DFT results

ZnCdTe2 [P-4m2] by r2SCAN+D3(BJ) → V/N 30.9 Å³ per atom
rutile TiO2 by PBEsol → ΔEf -3.14 eV/atom [measured: formation enthalpy -218 kcal/mol (rutile, 298 K)]
LaLuGa2O6 [I-42m, tetragonal] by r2SCAN → ΔEf -2.88 eV/atom
BaAl4 [I4/mmm, tetragonal], +3% (001) biaxial strain by r2SCAN → unit cell dimension a 4.704 angstrom, unit-cell parameter c 11.09 angstrom, mass density 3.320 g/cm^3, avg. NN distance rNN 2.892 angstrom, distance from barium to the closest atom in its first coordination shell 3.587 angstrom, longest center-to-vertex distance in the Ba coordination polyhedron 3.635 angstrom [measured: unstrained BaAl4 (I4/mmm): density 3.54 g/cm³ (X-ray density); unstrained BaAl4 (body-centred tetragonal, I4/mmm): a = 4.54, c = 11.16 Å]
Cu3Zn2Al [P4/mmm, tetragonal] by PW91 → average DOS within approximately ±0.2 eV of the Fermi level 0.234 states/eV per atom
In7NP3As3 [Imm2, orthorhombic] by SevenNet-l3i5+D3(BJ) (machine-learned potential) → lowest zone-centre optic mode frequency (negative when imaginary) 36.33 cm^-1
Ag by LDA → C44 77.03 GPa [measured: C44 46.1 GPa (A1, single crystal, 298 K, adiabatic)]
CuAl3 [P4/mmm, tetragonal] by PBEsol → V/N 14.7 Å³ per atom